[MACE-MPA-0 (machine-learned potential)] monoclinic In3BNP3 [Cm]: K0 = 45 GPa
[optB88-vdW] WC-type niobium nitride, +3.6% shear strain between [11-20] and [0001] (remark: without LO-TO splitting): top zone-centre optical mode = 547 cm^-1
[PET-OMat-S (machine-learned potential)] tetragonal LaNi4Zn2 [I4/mmm]: ΔHf = -0.3 eV atom⁻¹
[DFT (r2SCAN)] Ru2GeZn [P4/mmm]: mass density = 10.49 g/cc, mean nearest-neighbour distance = 2.573 Å, a-axis lattice constant = 2.992 Å, lattice parameter c = 6.015 Å, Zn-site bond length averaged over the 14 nearest neighbours = 2.794 Å
[hybrid DFT (HSE06)] Mg2CdSe3 [Cc]: calculated band gap = 2.9 eV
[PBEsol+DMFT] rhombohedral Ba2CoGa [R3m]: maximum dynamically screened moment of a d shell in the paramagnetic state = 0.365 μ_B, highest instantaneous on-site magnetic moment of the d electrons = 1.449 μ_B, m*/m_band = 1.270
[DFT (r2SCAN)] trigonal Ga3AlAs2Bi2 [P3m1]: ΔHf = -0.2 eV atom⁻¹
[TM] trigonal ZrSnSSe3 [P3m1], at 1.5 GPa: calculated band gap = 0.5 eV